First-principles data

non-crystalline In2O3, metal atom (of those within 4 Å) whose 1s level changes most at an O vacancy (charge +2); r2SCAN ΔSCF (remark: not checked against measurements; a learned potential made the glass; some sites aren't minima in HSE06; some sites include a lasting rearrangement of the glass); dispersion (1 s.d.) of indium 3d core-level shifts among the 16 such sites occupied by indium: 0.25 eV
underdense amorphous InGaZnO4 of density 5.24 g/cm³, metal with a share of the trapped electrons at interstitial H (charge -1; with two electrons trapped on metals); LAK ΔSCF on r2SCAN geometries (remark: not checked against measurements; a learned potential made the glass; some sites may ionize in a larger cell; some sites aren't minima in HSE06; most sites include a lasting rearrangement of the glass; most sites are probably less stable than at charge +1); dispersion (1 s.d.) of indium 3d core-level shifts among the 35 such sites occupied by indium: 0.38 eV
amorphous In-Ga oxide (In:Ga = 2:1), nearest metal to an H on metal at interstitial H (charge -1); r2SCAN ΔSCF (remark: not checked against measurements; a learned potential made the glass; some sites include a lasting rearrangement of the glass; most sites probably have a lower form); dispersion (1 s.d.) of indium 3d core-level shifts among the 6 such sites occupied by indium: 0.40 eV
amorphous In-Ga-Zn-O (In:Ga:Zn = 1:3:6), metal with a share of the trapped electrons at interstitial H (charge -1; with two electrons trapped on metals); LAK ΔSCF on r2SCAN geometries (remark: not checked against measurements; a learned potential made the glass; some sites may ionize in a larger cell; some sites include a lasting rearrangement of the glass; most sites are probably less stable than at charge +1); dispersion (1 s.d.) of indium 3d core-level shifts among the 11 such sites occupied by indium: 0.27 eV; dispersion (1 s.d.) of zinc 2p core-level shifts among the 10 such sites occupied by zinc: 0.48 eV
amorphous In-Ga-Zn-O (In:Ga:Zn = 2:1:2), metal atom (of those within 4 Å) whose 1s level changes most at interstitial H (charge +1); HSE06 ΔSCF on r2SCAN geometries (remark: not checked against measurements; a learned potential made the glass; some sites include a lasting rearrangement of the glass); dispersion (1 s.d.) of indium 3d core-level shifts among the 6 such sites occupied by indium: 0.19 eV
amorphous In-Ga-Zn oxide (In:Ga:Zn = 3:1:1), metal atom (of those within 4 Å) whose 1s level changes most at interstitial H (charge +1); LAK ΔSCF on r2SCAN geometries (remark: not checked against measurements; a learned potential made the glass; some sites include a lasting rearrangement of the glass); dispersion (1 s.d.) of indium 3d core-level shifts among the 11 such sites occupied by indium: 0.16 eV
amorphous In-Ga-Zn oxide (In:Ga:Zn = 3:2:1), nearest metal to an H on metal at an O vacancy holding one H (charge +1); HSE06 ΔSCF on r2SCAN geometries (remark: not checked against measurements; a learned potential made the glass; some sites include a lasting rearrangement of the glass); dispersion (1 s.d.) of indium 3d core-level shifts among the 5 such sites occupied by indium: 0.38 eV
amorphous In-Zn oxide (In:Zn = 2:1), nearest metal to an H on metal at interstitial H (charge -1); HSE06 ΔSCF on r2SCAN geometries (remark: not checked against measurements; a learned potential made the glass; some sites aren't minima in HSE06; most sites probably have a lower form); dispersion (1 s.d.) of indium 3d core-level shifts among the 4 such sites occupied by indium: 0.21 eV
amorphous indium gallium oxide with an atomic In:Ga ratio of 3:1, metal atom (of those within 4 Å) whose 1s level changes most at interstitial H (charge +1); HSE06 ΔSCF on r2SCAN geometries (remark: not checked against measurements; a learned potential made the glass; some sites include a lasting rearrangement of the glass); dispersion (1 s.d.) of indium 3d core-level shifts among the 12 such sites occupied by indium: 0.33 eV